Calculated properties

compound, symmetry, case, method, calculated band gap Eg [eV]
orthorhombic HfCoGe(100) surface, #62, 16.0 Å thick film, DFT (PBEsol), 0.00